Computed values

crystal & case & method & remark & change in electron Schottky barrier height on polarization reversal (P away from minus toward the electrode) [eV] \\
\hline
shorted capacitor of wurtzite Al$_{0.67}$Sc$_{0.33}$N (0001) between a molybdenum (110) bottom electrode and a tungsten (110) top electrode & 8 cation planes thick, ordered alloy with zigzag chains of the rarer cation, bcc Mo and bcc W strained to fit the film, abrupt single-domain model, at the top electrode & RPBE on r2SCAN+rVV10 geometries & the same calculation in r2SCAN+rVV10 missed its lab check; includes any change in the interface's bonding & -0.52 \\
Ir(111)/Pca2_1-Hf$_{0.5}$Zr$_{0.5}$O$_{2}$(111)/Ir(111) junction in short circuit & 6 cation planes thick, ordered alloy, fcc Ir strained to fit the film, abrupt single-domain model, polarization counted from cubic fluorite, with 1/2 O added and 1/2 H added for each outermost cation at its top interface, at the bottom electrode & PBEsol with a finer k-mesh on r2SCAN+rVV10 geometries & the same calculation in r2SCAN+rVV10 missed its lab check; includes any change in the interface's bonding & -0.09 \\
a shorted capacitor of polar (Pca21) Hf0.5Zr0.5O2 (001) between W(110) electrodes & 8 cation planes thick, ordered alloy, bcc W strained to fit the film, single domain, polarization counted from cubic fluorite, with Ga in place of all the outermost cations and 1/2 O removed for each outermost cation at its top interface, at the bottom electrode & PBEsol on r2SCAN+rVV10 geometries & the same calculation in r2SCAN+rVV10 missed its lab check; an interface reacted; includes any change in the interface's bonding & -0.43 \\
a shorted capacitor of wurtzite Al0.75Y0.25N (0001) between Zr-ended ZrN(111) electrodes & 8 cation planes thick, ordered alloy with zigzag chains of the rarer cation, rock-salt ZrN strained to fit the film, abrupt single-domain model & LDA on r2SCAN+rVV10 geometries & the same calculation in r2SCAN+rVV10 missed its lab check; carriers spilled into the film in r2SCAN+rVV10, so barriers and fields reflect a pinned band edge, not the interface; includes any change in the interface's bonding & -1.56 \\
wurtzite-type Zn$_{0.67}$Mg$_{0.33}$O(0001) capacitor with Al-terminated RuAl(001) electrodes at zero bias & 8 cation planes thick, ordered alloy with zigzag chains of the rarer cation, CsCl-type RuAl strained to fit the film, abrupt single-domain model & RPBE on r2SCAN+rVV10 geometries & the same calculation in r2SCAN+rVV10 missed its lab check; the electrode is strained by up to 5.9%; sensitive to the k-mesh; carriers spilled into the film in r2SCAN+rVV10, so barriers and fields reflect a pinned band edge, not the interface; includes any change in the interface's bonding & 0.33 \\
a shorted capacitor of polar (Pca21) ZrO2 (001) between W(110) electrodes & 8 cation planes thick, bcc W strained to fit the film, abrupt single-domain model, polarization counted from cubic fluorite, with 1/2 H added for each outermost cation at its top interface, at the bottom electrode & LDA on r2SCAN+rVV10 geometries & the same calculation in r2SCAN+rVV10 missed its lab check; includes any change in the interface's bonding & -0.31 \\
polar Pca2_1 Hf$_{0.5}$Zr$_{0.5}$O$_{2}$(001) slab between the (110) faces of two molybdenum electrodes shorted together & 8 cation planes thick, ordered alloy, bcc Mo strained to fit the film, abrupt single-domain model, polarization counted from cubic fluorite, with 1/2 O removed and 1/2 F added for each outermost cation at its top interface, at the bottom electrode & RPBE on r2SCAN+rVV10 geometries & the same calculation in r2SCAN+rVV10 missed its lab check; includes any change in the interface's bonding & 0.04 \\
wurtzite AlN(0001) thin-film capacitor with its top and bottom Pt(111) electrodes shorted together & 8 cation planes thick, fcc Pt strained to fit the film, single domain, with 1/3 O added for each outermost cation at its top interface, at the top electrode & RPBE on r2SCAN+rVV10 geometries & the same calculation in r2SCAN+rVV10 missed its lab check; an electrode reconstructed; an interface reacted; includes any change in the interface's bonding & 1.08 \\